amorphous mixed oxide of indium, gallium and zinc in the atomic proportions 3:2:1, In atom (with a share of the trapped electrons; neighbours O at 2.21, 2.29, 2.35, 2.39 and 2.44 Å; nearest metal In at 3.02 Å; 3.25 Å from the defect) at an O vacancy holding one H (charge -1; as H on metal; the missing O was bonded to 2 In, 1 Ga and 1 Zn; nearest metals Zn at 1.8 Å, Ga at 2.0 Å, In at 2.2 Å, In at 2.6 Å and In at 3.3 Å); LAK on r²SCAN geometries (remark: such values missed their lab check, which had only other elements; a learned potential made the glass; it may ionize in a larger cell; metals trap two of the electrons, and in HSE06 such forms are almost never as stable as charge +1; includes a lasting rearrangement of the glass); ¹¹⁵In quadrupolar coupling constant C_Q -247 MHz; asymmetry ηQ of the quadrupole coupling tensor 0.74
amorphous indium-gallium oxide (3:1 In:Ga), In atom (bonded to 6 O at 2.11 to 2.31 Å), undefected host, quenched structure no. 8; LAK on r²SCAN geometries (remark: such values missed their lab check, which had only other elements; a learned potential made the glass); ¹¹⁵In quadrupolar coupling constant C_Q 126 MHz
amorphous In-Zn oxide (In:Zn = 2:1), In atom (with a share of the trapped electrons; neighbours O at 2.10, 2.15 and 2.28 Å; H at 1.95 Å; nearest metal In at 2.89 Å; 1.83 Å from the defect) at an O vacancy with one H 3.3 Å away (charge -1; as H on metal; the missing O was bonded to 3 In and 1 Zn; the metals nearest to the vacant site are In at 1.8 Å, In at 1.9 Å, In at 2.0 Å, In at 3.4 Å and In at 3.5 Å); r²SCAN (remark: such values missed their lab check, which had only other elements; a learned potential made the glass; metals trap two of the electrons, and in HSE06 such forms are almost never as stable as charge +1); ¹¹⁵In quadrupolar coupling constant C_Q -156 MHz; asymmetry ηQ of the quadrupole coupling tensor 0.81
In2O3 (amorphous), In atom (bonded to 5 O and 1 H; to 5 O without the defect; 1.98 Å from the defect) at interstitial H (charge -1; as H on metal; nearest metals In at 1.9 Å, In at 2.0 Å, In at 2.8 Å, In at 3.3 Å and In at 3.6 Å); LAK on r²SCAN geometries (remark: such values missed their lab check, which had only other elements; a learned potential made the glass; usually not the lowest form at this charge); ¹¹⁵In quadrupolar coupling constant C_Q -134 MHz
amorphous indium-zinc oxide (5:1 In:Zn), In atom (bonded to 6 O; 3.35 Å from the defect) at an O vacancy with one H 4.1 Å away (charge +1; as H on metal; the missing O was bonded to 4 In; the metals nearest to the vacant site are In at 2.2 Å, In at 2.3 Å, In at 2.5 Å, In at 2.7 Å and Zn at 2.9 Å); r²SCAN (remark: such values missed their lab check, which had only other elements; a learned potential made the glass); ¹¹⁵In quadrupolar coupling constant C_Q 175 MHz; asymmetry ηQ of the quadrupole coupling tensor 0.85
amorphous In-Ga oxide (In:Ga = 2:1), In atom (bonded to 6 O; to 5 O without the defect; 2.73 Å from the defect) at an O vacancy holding two H (charge +2; as one H on metal and a hydroxyl; the missing O was bonded to 2 In and 2 Ga; nearest metals Ga at 1.9 Å, In at 2.2 Å, In at 2.3 Å, Ga at 3.3 Å and Ga at 3.5 Å); HSE06 on r²SCAN geometries (remark: such values missed their lab check, which had only other elements; a learned potential made the glass; the sign means little, as η is near 1); ¹¹⁵In quadrupolar coupling constant C_Q -185 MHz
amorphous indium-zinc oxide (1:1 In:Zn), In atom (bonded to 5 O at 2.05 to 2.31 Å), undefected host, quenched structure no. 5; r²SCAN with semicore states (remark: such values missed their lab check, which had only other elements; a learned potential made the glass); ¹¹⁵In quadrupolar coupling constant C_Q 101 MHz